DFT results

When a freestanding sheet of NbSSe is calculated with DFT-PBEsol, the mean nearest-neighbour distance is 2.499 angstrom, the thickness t measured between outermost atomic centres is 3.220 angstrom, the unit-cell parameter a is 3.360 angstrom and the ⟨d$_{NN}$⟩ (Nb site, 6-fold coordination) is 2.523 angstrom.
When monoclinic GeSi$_{2}$N$_{4}$ (P2$_{1}$/m) (uniaxial ε_[001] = +1%, ε$_{⊥}$ = 0) is calculated with DFT-PBE, the theoretical minimum vertical band gap is 3.468 eV.
We ran DFT-PBEsol on La2ScCoO6 (P4/mmm) (at 3 GPa) and found that its unit-cell parameter a is 3.910 angstrom, its lattice parameter c is 7.666 angstrom, its crystallographic density D$_{x}$ is 6.770 g cm⁻³, its mean nearest-neighbour distance is 2.057 angstrom and its ⟨d$_{NN}$⟩ (Co site, 6-fold coordination) is 1.907 angstrom.
We ran MACE-MPA-0 (machine-learned potential) on rhombohedral MgSnCSe (R3m) and found that its modulus of rigidity (Hill average) is 16.67 GPa, its Young's modulus (Voigt–Reuss–Hill average) is 45.32 GPa, its stiffness matrix element C11 is 92.19 GPa, its stiffness matrix element C12 is 33.34 GPa, its stiffness matrix element C13 is 25.30 GPa and its stiffness matrix element C33 is 136.5 GPa.
We ran PBE+D3(BJ) on hexagonal CrVS$_{4}$ (P-6m2) and found that its density of states N(E) averaged over approximately E$_{F}$ ± 0.2 eV is 0.375 states/eV per atom, its spin polarization near the Fermi level is -20.43 % and its largest local magnetic moment (spin contribution) is 0.545 μB.
When orthorhombic RbCoAlF$_{6}$ (Imma) is calculated with PBE+U, the total magnetic moment per atom is 0.00 μB/atom.
When spinel Sn3N4 (Fd-3m) is calculated with DFT-PBEsol (remark: doubtful), the hole conductivity effective mass (directional harmonic mean) is 0.817 m_0.
When trigonal Mo$_{2}$Se$_{3}$Te (P3m1) (uniaxial strain ε = -0.75% along [0001]) is calculated with PBE+D3(BJ) (remark: without LO-TO splitting), the maximum zone-center phonon frequency (no LO-TO splitting) is 343 1/cm.
We ran PBE+D3(BJ) on trigonal GeHg$_{2}$SnO$_{5}$ (P3m1) (P = 4.5 GPa) and found that its cell volume per atom is 13.6 Å3/atom.
We ran optB88-vdW on a freestanding sheet of bismuth telluride and found that its electron affinity χ is 4.56 eV.
We ran DFT-PBEsol on orthorhombic In$_{7}$NP$_{3}$As$_{3}$ (Imm2) (-0.75% equibiaxial strain in (001)) and found that its longest As–X distance (X = first-shell neighbor) is 2.602 angstrom and its ε$_{zz}$ (z normal to the (001) plane) is 0.904 %.
We ran r2SCAN+D3(BJ) on trigonal Bi$_{8}$Se$_{3}$P (P3m1) and found that its crystallographic density D$_{x}$ is 9.022 g cm⁻³, its mean nearest-neighbour distance is 3.002 angstrom, its unit-cell parameter a is 4.147 angstrom, its lattice parameter c is 23.97 angstrom and its ⟨d$_{NN}$⟩ (P site, 6-fold coordination) is 2.919 angstrom.
We ran r2SCAN+rVV10 on hexagonal MoReSe$_{4}$ (P-6m2) and found that its total magnetic moment per atom is 0.15 μB/atom.
We ran PET-MAD-S 1.6 (machine-learned potential) on hexagonal WMo$_{3}$N$_{4}$ (P6$_{3}$mc) (+1% equibiaxial strain in (0001)) and found that its cell volume per atom is 10.2 Å3/atom.
When monoclinic Mg$_{3}$Zn$_{5}$Te$_{8}$ (Pm) is calculated with DFT-PBE, the formation enthalpy is -0.57 eV/atom.
We ran rev-vdW-DF2 on hexagonal HfReS$_{2}$Se$_{2}$ (P-6m2) (+2.4% equibiaxial strain in (0001)) and found that its cell volume per atom is 22.0 Å3/atom.